Formula, System, Functional, Remark, "Mean ICOHP of the intact O–Ti back bonds before modification, for surface O bonded to 1 H of the added atoms [eV]", "Mean ICOHP per intact O–Ti back bond in the modified surface, surface O carrying 1 added H [eV]"
initially bare anatase TiO2(001) surface at an adsorbed HF coverage of 7.0 nm⁻², in-plane supercell area: 1.28 nm2, r2SCAN+rVV10, "a rebuilt layer, which a real surface needn't reach; from a provisional projection; the starting surface has a lower form", -2.69, -5.51